DFT results

[DFT-PBEsol] CrMo2WN4 (P3m1, no. 156), chromium-site tin (site 1 of 2), 16.7% Sn (remark: doubtful): lattice parameter a = 2.826 angstrom, c-axis lattice parameter = 22.38 angstrom, average nearest-neighbor distance at the 6-coordinate dopant site = 2.255 angstrom, relative change in mean atomic volume = 2.962 %
[hybrid DFT (HSE06)] LaLiGe2 (Pnma, no. 62), neutral lanthanum vacancy, 32-atom cell: near-Fermi-level density of states (DOS, window half-width ≈ 0.4 eV) = 0.178 states/eV per atom
[MS0] TaZrAlO6(1 0 0) surface (P42nm, no. 102), 9.3 Å film: ionisation energy = 7.90 eV
[PET-MAD-S 1.6 (machine-learned potential)] AuZr3C (Cmcm, no. 63), neutral zirconium vacancy (15-fold site), 30-atom cell, from the pure elements: defect formation energy = 3.99 eV
[hybrid DFT (HSE06)] BiF2Cl(0 0 1) surface (Cmcm, no. 63), 7.2 Å film: theoretical band-gap energy = 4.60 eV
[DFT-PBEsol] Zr2RuZn (P4/mmm) (remark: doubtful): average Fermi velocity = 3.477 10⁵ m/s
[DFT-PBEsol] IrNaRb2Br6(11-20) surface (P-3m1, no. 164), 11.0 Å film: CBM depth below vacuum = 3.76 eV
[hybrid DFT (HSE06)] HfTi3CN3 (Pm-3m, no. 221), hafnium-site zirconium, 1 in 4: energy of substitution = 0.07 eV